We ran r²SCAN on MoMnAs2 (Pmn21, no. 31) and found that its formation energy is -0.3 eV/atom.
We ran HSE on CuBS2 (I-42d) and found that its formation energy is -0.5 eV/atom.
We ran r2SCAN+D4 on AgBi5Nb4O18 (Cm) and found that its formation energy is -2.1 eV/atom.
We ran r2SCAN+rVV10 on Pb2CdO2Cl2 (C2/m, no. 12) and found that its formation energy is -1.4 eV/atom.
When VNi5Cu2 (I4/mmm) is calculated with r²SCAN, the formation energy is -0.1 eV/atom.
We ran PBE0 on Hf7Ru(P2O7)8 (P1, no. 1) and found that its formation energy is -2.7 eV/atom.
We ran r²SCAN on Mn4FeGa (Cm, no. 8) and found that its formation energy is -0.1 eV/atom.
When K3NaSn3Se8 (P4/nbm, no. 125) is calculated with r2SCAN+rVV10, the formation energy is -0.9 eV/atom.
As measured, ZnO2 (Pa-3) has a formation enthalpy of -300 kJ/mol. When ZnO2 (Pa-3) is calculated with r²SCAN, the formation energy is -0.9 eV/atom.
When Co3CuGa4 (Pmmm, no. 47) is calculated with r²SCAN, the formation energy is -0.1 eV/atom.
We ran r²SCAN on Mn2RuGe5 (P-4n2) and found that its formation energy is -0.1 eV/atom.
When Tm3RuZn2 (P4/mmm, no. 123) is calculated with r²SCAN, the formation energy is -0.5 eV/atom.
When stannite Cu2MgSnS4 is calculated with r²SCAN, the formation energy is -0.7 eV/atom.
We ran r²SCAN on Hf3Zr (P-6m2, no. 187) and found that its formation energy is 0.0 eV/atom.
We ran r2SCAN+rVV10 on hcp Tm (P63/mmc, no. 194) (nonmagnetic calculation) and found that its formation energy is 0.0 eV/atom.
In the lab, ZnSiP2 (I-42d) shows a formation enthalpy of -123.9 kJ/mol. We ran HSE on chalcopyrite ZnSiP2 (I-42d, no. 122) and found that its formation energy is -0.4 eV/atom.